Computed values

| formula | symmetry | functional | result |
|---|---|---|---|
| Mg4Ag3Bi | R-3m | r²SCAN | unscreened free-carrier plasma energy ħω_p 6.00 eV; lowest plasmon frequency 10.48 eV; plasmonic quality factor −ε1/ε2 at 633 nm 0.55; percentage of solar radiation absorbed by an opaque slab 29 %; luminous transmittance T_lum for a 10 nm thin film 20 %; width of the hyperbolic region 0.00 eV |
| Li4CoAlO6 | C2 | r2SCAN+U | Al NQCC (absolute value) 1.17 MHz; highest NQR transition frequency for Al 0.349 MHz |
| La2Zn3InAl4 | P-4m2 | r²SCAN | Bader volume averaged over La sites 23.6 Å³; Bader volume averaged over Zn sites 23.4 Å³; Bader volume averaged over In sites 27.5 Å³; Bader volume averaged over Al sites 15.6 Å³ |
| Mn3Rh2Se8 | C2/m | r²SCAN | enthalpy of formation -0.61 eV atom⁻¹ |